a-Si3N4 surface at coverages of 4.3 nm⁻² for F and 4.3 nm⁻² for NH, reaction Hf(NMe2)4 → Hf(NMe2)3* + NMe2* (opening one of the surface's Si-N bonds; Hf(NMe2)4 = tetrakis(dimethylamido)hafnium), 1.16 nm² supercell, gas pressure 10 Pa by transition-state theory on HSE06-D3(BJ)//r2SCAN+rVV10 (remark: r2SCAN+rVV10 missed its lab check on sticking probabilities; crowded by its periodic images; its edge-sharing tetrahedra may be unusually reactive; one patch of a glass that a learned potential made; the product can fall back, so it assumes a further step that takes 1 s; the saddle may be that of another motion; the slab has a lower form) -> log10 of the site-normalized net reaction rate in s⁻¹ at 150 °C, with competing channels neglected -0.3, log10 of the site-normalized net reaction rate in s⁻¹ at 250 °C, with competing channels neglected -3.5, log10 of the site-normalized net reaction rate in s⁻¹ at 350 °C, with competing channels neglected -5.7, log10 of the site-normalized net reaction rate in s⁻¹ at 450 °C, with competing channels neglected -7.2
clean (100) surface of TiN, reaction Mo(cht)(CO)3 → C10H7MoO3* + H* (by C-H scission, with the H going to the surface's N; Mo(cht)(CO)3 = tricarbonyl(cycloheptatriene)molybdenum), 1.16 nm² supercell, gas pressure 10 Pa by transition-state theory on rev-vdW-DF2//r2SCAN+rVV10 (remark: this method missed its lab check on sticking probabilities; the adsorbed molecule has a nearly broken bond; the product can fall back, so it assumes a further step that takes 1 s; with estimated vibrations) -> log10 of the site-normalized net reaction rate in s⁻¹ at 150 °C, with competing channels neglected -17.9, log10 of the site-normalized net reaction rate in s⁻¹ at 250 °C, with competing channels neglected -14.4, log10 of the site-normalized net reaction rate in s⁻¹ at 350 °C, with competing channels neglected -12.7, log10 of the site-normalized net reaction rate in s⁻¹ at 450 °C, with competing channels neglected -12.9